DFT results

## zinc oxide ZnO in P3m1, No. 156, (0001) biaxial strain, ε = +2.4%
DFT (r2SCAN) results
energy relative to the unstrained structure: 10.12 meV/atom
mean in-plane stress σ_∥ (positive = tensile): 5.661 GPa

## cobalt germanide CoGe2 in Cmce, No. 64, (001) biaxial strain, ε = +1.5%
PET-OMat-S (machine-learned potential) results
energy relative to the unstrained structure: 4.352 meV/atom
mean in-plane stress σ_∥ (positive = tensile): 3.119 GPa

## InGa3PSb2As in Pmm2, -3% uniaxial strain along [001]
SevenNet-l3i5 (machine-learned potential) results
energy relative to the unstrained structure: 3.803 meV/atom
σ_uniaxial (tensile > 0): -1.455 GPa

## Mn-Rh-Al compound MnRh2Al3 in P4/mmm, No. 123, (110) biaxial strain, ε = +2%
MACE-MPA-0 (machine-learned potential) results
energy relative to the unstrained structure: 8.689 meV/atom
mean in-plane stress σ_∥ (positive = tensile): 4.989 GPa

## BiSeBr in P63mc, No. 186, (0001) biaxial strain, ε = +0.75%
DFT (LDA) results
energy relative to the unstrained structure: 0.614 meV/atom
mean in-plane stress σ_∥ (positive = tensile): 0.472 GPa

## gold gallium telluride AuGaTe2 in I-42d, No. 122, +3.6% uniaxial strain parallel to [110]
r2SCAN0 results
energy relative to the unstrained structure: 7.444 meV/atom
σ_uniaxial (tensile > 0): 2.198 GPa

## Rb2KTlI4 in P2/m, +2.4% uniaxial strain along [100], other dimensions held
PET-MAD-S 1.6 (machine-learned potential) results
energy relative to the unstrained structure: 1.575 meV/atom
σ_uniaxial (tensile > 0): 0.435 GPa

## magnesium molybdenum nitride MgMoN2 in P63/mmc, No. 194, under uniaxial strain of +2% in the [0001] direction, other dimensions fixed
DFT (PBEsol) results
energy relative to the unstrained structure: 5.772 meV/atom
σ_uniaxial (tensile > 0): 10.18 GPa

## Li3H3I2ClBr3 in Cm, No. 8, (001) biaxial strain, ε = +1%
AM05 results
energy relative to the unstrained structure: 0.338 meV/atom
mean in-plane stress σ_∥ (positive = tensile): 0.214 GPa

## Ga3AlBP5 in R3m, -1.5% uniaxial strain along [11-20]
PET-MAD-S 1.6+D3(BJ) (machine-learned potential) results
energy relative to the unstrained structure: 1.962 meV/atom
σ_uniaxial (tensile > 0): -2.293 GPa

## LaYMo2N6 in Pm, +2.4% uniaxial strain along [001], other dimensions held
MACE-MPA-0+D3(BJ) (machine-learned potential) results
energy relative to the unstrained structure: 3.924 meV/atom
σ_uniaxial (tensile > 0): 3.295 GPa

## calcium scandium zirconium oxide CaSc2ZrO6 in R3, No. 146, [11-20], [0001] shear strain component = +2.4%
MACE-MPA-0 (machine-learned potential) results
energy relative to the unstrained structure: 1.508 meV/atom
shear stress component: 1.560 GPa